Task: estimate the r²SCAN-D4/SMD//B3LYP-D4 with 12 explicit outer waters result for the ligand exchange [Co(H2O)6]²⁺ + C3H5NO2S²⁻ ⇄ [Co(C3H5NO2S)(H2O)3]⁰ + 3 H2O in aqueous medium (ligand, in any protonation state: L-cysteinate) (remark: the same calculation in ωB97M-V/SMD missed its lab check; the method's mean absolute error on like measurements is 1.9 log units).
Answer: log stability constant (log₁₀ K) at 25 °C 13.4

Task: estimate the ωB97M-V//ωB97X-D3(BJ) result for electron-impact dissociative attachment of Ta(CF3)Cl4 gas forming Ta(CF3)Cl3 and Cl⁻ (remark: not checked against measurements).
Answer: thermochemical onset at 0 K 0.05 eV

Task: estimate the r²SCAN-D4//ωB97X-D3(BJ) result for electron-impact cracking of CrOCl2 gas to CrOCl⁺ + Cl + 2e⁻ (remark: not checked against measurements; a ground state's spin is unsure).
Answer: thermochemical onset at 0 K 13.01 eV

Q: What does DFT (PBEsol) give for H-doped Σ13 (510)[001] symmetric tilt grain boundary in bcc Mo (solute concentration at the boundary of 1 atom/0.76 nm²) (remark: the same calculation in r2SCAN missed its lab check)?
A: The E_seg at the most stable segregation site, relative to an interstitial site in bulk Mo (negative if bound) is -1.05 eV.

Q: What does r²SCAN+rVV10 give for pseudomorphic Fe on clean Ti-terminated TiN(111) (remark: this method missed its lab check on wetting; the slab's magnetism may be an artefact)?
A: The incremental formation energy per atom of layer 1 vs. unstrained bulk metal (negative values indicate wetting) is 0.39 eV, the energy change per atom on transferring metal from its unstrained bulk to monolayer 2 is 0.24 eV, the energy change per atom on transferring metal from its unstrained bulk to monolayer 3 is 0.46 eV, the surface energy change Δγ at 1 ML, with the film metal referenced to its bulk is 0.81 J/m² and the mean adatom binding energy in the first ML, gas-phase atom reference (positive = bound) is 4.49 eV.

Q: What does LAK + Boltzmann transport with a constant mean free path give for Ge4 La3 Pd4 (Immm, orthorhombic) (structure optimized with r2SCAN, axes chosen so that c > b > a) (remark: the same calculation in r2SCAN missed its lab check; so anisotropic that a polycrystal's value can lie far from the mean)?
A: The ordinary R_H at 295 K (H ∥ a, low-field limit, negative if electron-like) is 3.70 ×10⁻¹⁰ m³/C, the weak-field ordinary Hall coefficient at 295 K with the magnetic field along the b axis is 3.28 ×10⁻¹⁰ m³/C, the low-field ordinary R_H (295 K, H ∥ c) is -0.600 ×10⁻¹⁰ m³/C and the ordinary Hall effect (OHE) coefficient averaged over orientations at 295 K (weak field, negative for electrons) is 2.13 ×10⁻¹⁰ m³/C.

Q: What does ωB97M(2)//PBE0-D3(BJ) give for the gas-phase reaction SnEt4 + HF → SnEt3F + C2H6 (remark: not checked against measurements; the barrier from the reactants' complex may be much higher)?
A: The one-step enthalpic barrier at 298 K, measured from the isolated reactants is 86.8 kJ mol⁻¹.

Task: estimate the rev-vdW-DF2//r²SCAN+rVV10 result for the reaction O-H* + MoO2Cl2 → O-MoO2Cl* + HCl at a full inhibitor layer of ethanol (bound by EtOH + OH* → C2H5O* + H2O; 3.4 per nm²) on native oxide of tungsten, modeled as amorphous WO3 with 4.1 OH per nm² (1.46 nm² supercell) (remark: not checked against measurements; one patch of a glass that a learned potential made).
Answer: transition-state energy referenced to the reactants at infinite separation 0.46 eV, activation barrier relative to the adsorbed state 1.06 eV, E_TS(inhibited) − E_TS(uninhibited), each at its best site 0.57 eV, energy of the adsorbed products relative to the separated reactants 0.08 eV and ΔE_rxn (separated reactants → separated products) 0.38 eV

Task: estimate the r2SCAN meta-GGA result for a Zn atom (bonded to 4 O; 3.81 Å from the defect) at interstitial H (charge +1; as a hydroxyl; nearest metals Zn at 2.5 Å, Zn at 2.5 Å, Zn at 2.6 Å, Zn at 2.6 Å and Zn at 2.6 Å) in amorphous In-Zn oxide (In:Zn = 1:3) (remark: not checked against measurements; a learned potential made the glass; includes a lasting rearrangement of the glass; without the cell's charged background, about 0.2 eV higher per unit of positive charge; with the core hole its sign may differ).
Answer: initial-state Zn 1s binding energy relative to the average for zinc in the defect-free film -0.35 eV and Zn 1s binding energy shift without final-state effects, relative to the same atom in the absence of the defect 0.03 eV

Task: estimate the HSE06 at r²SCAN's lattice result for Al on Si's site next to interstitial C in diamond cubic Si (Fd-3m) (charge 0, C2v symmetry, local vibrational mode: the 2nd highest of 3, shared by the defect's C and Al).
Answer: harmonic vibrational frequency (64-site supercell, single k-point) 756 cm⁻¹

Q: What does HSE06-D3(BJ)//r²SCAN+rVV10 give for the reaction N-H* + Hf(NMe2)4 → N-Hf(NMe2)3* + HNMe2 (Hf(NMe2)4 = tetrakis(dimethylamido)hafnium) at a full inhibitor layer of trichloro(propyl)silane (bound by Si(nPr)Cl3 + H* → SiC3H7Cl2* + HCl; 2.6 per nm²), less one molecule per cell, on NH2/NH-terminated amorphous Si3N4 (4.3 NH2/nm², 4.3 NH/nm²) (1.16 nm² supercell) (remark: not checked against measurements; its edge-sharing tetrahedra may be unusually reactive; one patch of a glass that a learned potential made; the slab has a lower form)?
A: The transition-state energy referenced to the reactants at infinite separation is 0.45 eV, the activation barrier relative to the adsorbed state is 1.14 eV, the E_TS(inhibited) − E_TS(uninhibited), each at its best site is 1.38 eV, the energy of the adsorbed products relative to the separated reactants is 0.11 eV and the ΔE_rxn (separated reactants → separated products) is 0.01 eV.

Task: estimate the RPBE ΔSCF on r²SCAN+rVV10 geometries result for a surface Ni atom (bonded to 6 Al and 3 Ni, and to W of the adsorbate; 0.3 Å below the adsorbate-free surface's top heavy atom) beside intact adsorbed WF6 on bare NiAl(110) (coverage 1.08 per nm²) (remark: its lab check passed, but had no case like this; partly dissociated, with a bond stretched by over 18%; may be in another magnetic state; at best metastable, as a reacted form is lower).
Answer: Ni 2p3/2 binding energy (referenced to the Fermi level, calibrated to one measured line) 853.12 eV and Ni 2p3/2 chemical shift referenced to the substrate's own Ni 2p3/2 line 0.24 eV

Q: What does rev-vdW-DF2 on r²SCAN+rVV10 geometries give for one Li atom on free-standing pristine monolayer h-BN, at 2% biaxial tension (remark: the same calculation in r2SCAN+rVV10 missed its lab check)?
A: The E_bind at the most favourable binding site, free-atom reference, positive when bound is 0.18 eV and the energy at the top of the pass-through barrier, relative to the atom far from the sheet is 5.94 eV.

Q: What does LAK on r²SCAN geometries give for a Zn atom (neighbours O at 1.96, 1.98, 2.01 and 2.07 Å; nearest metal In at 2.89 Å; 4.21 Å from the defect) at an O vacancy (charge +1; the missing O was bonded to 3 Ga; nearest metals Ga at 1.8 Å, Ga at 1.9 Å, Ga at 2.1 Å, Zn at 2.7 Å and Ga at 3.6 Å) in amorphous oxide with a metal composition of In:Ga:Zn = 1:2:1 (remark: not checked against measurements; a learned potential made the glass; the isotropic part lacks core polarization; this form is never the stable one in HSE06)?
A: The isotropic ⁶⁷Zn hyperfine coupling constant is 11.4 MHz, the smallest-magnitude principal value of the ⁶⁷Zn hyperfine tensor is 10.5 MHz, the intermediate-magnitude principal value of the ⁶⁷Zn hyperfine tensor is 10.8 MHz and the ⁶⁷Zn HFC tensor principal value of greatest magnitude is 13.0 MHz.

Q: What does PBE0-D3(BJ)//ωB97X-D3(BJ) give for the product complex of the vapor-phase ligand redistribution ZrF4 + AlH(CH3)2 → ZrHF3 + Al(CH3)2F (spin singlet) (remark: not checked against measurements)?
A: The ΔH(298 K) relative to separated reactants is -109.4 kJ mol⁻¹.

Q: What does ωB97X-D3(BJ) give for gaseous RhCp(CO)(NCMe)⁺ (doublet, cation of: (acetonitrile)(carbonyl)(cyclopentadienyl)rhodium)?
A: The ZPE correction is 3.837 eV.